DFT results

## Ga2AlInP4 (Cm)
HSE06 results
remark: doubtful: it includes the strain energy of another functional's geometry
energy of mixing ΔE_mix (reference states: GaAlP2 and GaInP2, both in space group C2/m): 11.74 meV atom⁻¹